First-principles data

[r2SCAN ΔSCF on r2SCAN+rVV10 geometries] bare C54-TiSi2(001), surface Ti atom (bonded to 6 Si, and to O and N of the adsorbate; 0.1 Å above the adsorbate-free surface's top heavy atom) beside intact adsorbed NO, coverage 0.64 per nm² (remark: its lab check passed, but had no case like this; the thin slab distorts; the surface is metastable, as it has a lower form; at best metastable, as a reacted form is lower): Ti 2p3/2 core-level shift with respect to the substrate line = 0.85 eV, initial-state term of ΔEB(Ti 2p3/2) relative to the substrate line = 1.06 eV, relaxation contribution to the Ti 2p3/2 chemical shift with respect to the substrate peak = -0.21 eV
[RPBE ΔSCF on r2SCAN+rVV10 geometries] bare TiN(100), surface Ti atom (bonded to H and 5 N; 0.1 Å above the adsorbate-free surface's top heavy atom) beside reacted EtCOOH (split into C3H5O2 (on Ti) and H (on Ti)), coverage 0.86 per nm² (remark: its lab check passed, but had no case like this; other products may be lower): Ti 2p3/2 core-level shift with respect to the substrate line = 0.20 eV